Computed values

Sb₂SSeI₂ in P2₁/m, under uniaxial strain of -0.8% in the [001] direction
functional: PBE+D3(BJ)
maximum distance from S to its first-shell neighbors: 2.686 Å
average strain perpendicular to the loading direction: 0.204 %

W₂Mo₂SSe₇ in Pm, (001) in-plane biaxial strain of +3%
functional: r²SCAN+D3(BJ)
maximum distance from S to its first-shell neighbors: 2.440 Å
ε_⊥ (normal to the (001) plane): -1.224 %

Sn4Se5S3 in Cm, -1% biaxial strain in the (010) plane
functional: r2SCAN
maximum distance from S to its first-shell neighbors: 2.607 Å
ε_⊥ (normal to the (010) plane): 0.527 %

Cd₄SSeTe₂ in Pm, at p = 2 GPa
functional: PBEsol
maximum distance from S to its first-shell neighbors: 2.561 Å
(V − V_0)/V_0: -3.828 %

InS in Pnnm, +3.6% biaxial strain in the (100) plane
functional: PBE
maximum distance from S to its first-shell neighbors: 2.611 Å
ε_⊥ (normal to the (100) plane): -7.221 %

NbWS₄ in Cm, (100) in-plane biaxial strain of -1%
functional: r²SCAN+D3(BJ)
maximum distance from S to its first-shell neighbors: 2.462 Å
ε_⊥ (normal to the (100) plane): 0.303 %

beta-P₄S₅, under uniaxial strain of +0.75% in the [001] direction
functional: r²SCAN+D3(BJ)
maximum distance from S to its first-shell neighbors: 2.129 Å
average strain perpendicular to the loading direction: -0.226 %

ordered GeS₀.₂₅Se₀.₇₅ in Pm, (001) in-plane biaxial strain of +1%
functional: rev-vdW-DF2
maximum distance from S to its first-shell neighbors: 2.516 Å
ε_⊥ (normal to the (001) plane): -0.413 %

SnPtS₄ in C2/m, (001) in-plane biaxial strain of +1.5%
functional: PBE+D3(BJ)
maximum distance from S to its first-shell neighbors: 2.578 Å
ε_⊥ (normal to the (001) plane): -0.616 %

SnSSe in Cm, +1.6% biaxial strain in the (001) plane
functional: PBE+D3(BJ)
maximum distance from S to its first-shell neighbors: 2.639 Å
ε_⊥ (normal to the (001) plane): -1.758 %

Cu₃BiS₃ in P2₁2₁2₁, (100) in-plane biaxial strain of -3.6%
functional: PBE
maximum distance from S to its first-shell neighbors: 2.619 Å
ε_⊥ (normal to the (100) plane): 3.577 %

HfSSe in P2/m, +1% uniaxial strain along [001]
functional: PBE+D3(BJ)
maximum distance from S to its first-shell neighbors: 2.547 Å
average strain perpendicular to the loading direction: -0.168 %